Within rev-vdW-DF2, the orthorhombic Sr$_{2}$HfS$_{4}$(100) surface (space group Pbam, orthorhombic) (d$_{slab}$ = 7.3 Å) (remark: doubtful: it includes the strain energy of another functional's geometry) is found to have a γ$_{surf}$ of 1.0 J/m2.
Within r2SCAN meta-GGA, the Nb$_{Ta}$ defect (site 2 of 2) in trigonal K$_{2}$BaTa$_{3}$O$_{9}$ (space group P$\bar{3}$m1, trigonal) (1-in-6 replacement) is found to have an energy of substitution of 0.4 eV.
Within DFT-LDA, the (100) surface of Fe2ZnAl (space group I-4m2) (7.2 Å film) is found to have a net magnetic moment μ of 1.1 Bohr magnetons per atom.
the cubic dimagnesium germanide(111) surface (d$_{slab}$ = 7.4 Å) was studied in DFT-LDA, where its electron affinity (EA) equals 2.7 eV.